{"formula": "Ti", "sg": "Fm-3m", "experiment": "Ti (P63/mmc): electron–phonon coupling constant 0.38 (empirical, from tunnelling, Tc and specific heat)", "xc": "PBEsol", "remark": "doubtful", "λe-ph": 1.187}
{"formula": "rock-salt NbC", "sg": "Fm-3m", "case": "at 6 GPa", "experiment": "NbC (Fm-3m) at ambient pressure: electron–phonon coupling constant 0.72", "xc": "PBEsol", "λe-ph": 0.759, "electronic mean free path ℓ at 300 K [nm]": 4.495}
{"formula": "TaWSi4", "sg": "Cmmm", "xc": "PBEsol", "λe-ph": 0.203, "electronic mean free path ℓ at 300 K [nm]": 15.62}
{"formula": "LuNi2 Laves phase", "sg": "Fd-3m", "xc": "r2SCAN", "λe-ph": 0.216, "electronic mean free path ℓ at 300 K [nm]": 7.311}
{"formula": "Nb3Ag", "sg": "Cmmm", "case": "fixed Mo3Ag cell", "xc": "PBEsol", "λe-ph": 0.685, "electronic mean free path ℓ at 300 K [nm]": 7.070}
{"formula": "Mo", "case": "+1.5% shear, axes [001] and [110]", "experiment": "Mo (bcc, Im-3m): electron–phonon coupling constant 0.41 (by McMillan's formula, Coulomb pseudopotential taken as 0.13)", "xc": "r2SCAN", "λe-ph": 0.420, "electronic mean free path ℓ at 300 K [nm]": 13.24}
{"formula": "B2 IrAl", "sg": "Pm-3m", "case": "at a pressure of 8 GPa", "xc": "r2SCAN", "λe-ph": 0.092, "electronic mean free path ℓ at 300 K [nm]": 137.3}
{"formula": "Ga", "sg": "Cmce", "case": "uniaxially strained by +1% along [100], zero transverse strain", "experiment": "unstrained Ga (Cmce): electron–phonon coupling constant 0.42 (by McMillan's formula, from superconducting Tc)", "xc": "PBEsol", "λe-ph": 0.460, "electronic mean free path ℓ at 300 K [nm]": 12.08}
{"formula": "Pt", "case": "[110] axis strained uniaxially by -0.8%", "experiment": "unstrained Pt (Fm-3m): electron–phonon coupling constant 0.6 (empirical, from tunnelling, Tc and specific heat)", "xc": "PBEsol", "λe-ph": 0.546, "electronic mean free path ℓ at 300 K [nm]": 5.897}
{"formula": "purple plague (AuAl2)", "sg": "Fm-3m", "xc": "PBEsol", "λe-ph": 0.331, "electronic mean free path ℓ at 300 K [nm]": 18.60}
{"formula": "PtCu3", "sg": "Pmmm", "xc": "PBEsol", "λe-ph": 0.120, "electronic mean free path ℓ at 300 K [nm]": 30.67}
{"formula": "IrCuAl2", "sg": "P4/mmm", "xc": "r2SCAN", "remark": "doubtful", "λe-ph": 0.410}
{"formula": "cubic Laves phase LaIr2", "xc": "PBEsol", "remark": "doubtful", "λe-ph": 0.259}
{"formula": "Ba-I", "xc": "PBEsol", "λe-ph": 0.273, "electronic mean free path ℓ at 300 K [nm]": 9.324}
{"formula": "NbMo", "sg": "Pm-3m", "case": "1/1 superlattice", "xc": "PBEsol", "remark": "doubtful", "λe-ph": 0.280}
{"formula": "D022 TaAl3", "sg": "I4/mmm", "case": "-2.4% biaxial strain in the (110) plane", "xc": "PBEsol", "remark": "doubtful", "λe-ph": 0.115, "electronic mean free path ℓ at 300 K [nm]": 36.38}
{"formula": "CuPd", "sg": "Pm-3m", "case": "fixed BePd cell", "xc": "PBEsol", "λe-ph": 0.101, "electronic mean free path ℓ at 300 K [nm]": 33.33}
{"formula": "body-centered tetragonal In", "case": "[100] axis strained uniaxially by -2.4%", "experiment": "unstrained In (I4/mmm): electron–phonon coupling constant 0.81 (empirical value)", "xc": "PBEsol", "λe-ph": 0.900, "electronic mean free path ℓ at 300 K [nm]": 9.826}
{"formula": "ZrMo", "sg": "Pm-3m", "xc": "PBEsol", "remark": "doubtful", "λe-ph": 2.328, "electronic mean free path ℓ at 300 K [nm]": 1.554}
{"formula": "NbRuSi", "sg": "F-43m", "case": "fixed VRuSi cell", "xc": "r2SCAN", "remark": "doubtful", "λe-ph": 1.543, "electronic mean free path ℓ at 300 K [nm]": 1.286}
{"formula": "L12 HfIr3", "xc": "PBEsol", "remark": "doubtful: the k-mesh, or the interpolation on it, may be too coarse", "λe-ph": 0.381}
{"formula": "B2 YRh", "xc": "PBEsol", "λe-ph": 0.122, "electronic mean free path ℓ at 300 K [nm]": 21.89}
{"formula": "Heusler TiRu2Al", "sg": "Fm-3m", "case": "on the lattice of WRu2Al", "xc": "PBEsol", "λe-ph": 0.509, "electronic mean free path ℓ at 300 K [nm]": 3.920}
{"formula": "NiB", "sg": "Cmcm", "case": "(100)-plane biaxial strain: -1.6%", "xc": "PBEsol", "λe-ph": 0.189, "electronic mean free path ℓ at 300 K [nm]": 13.49}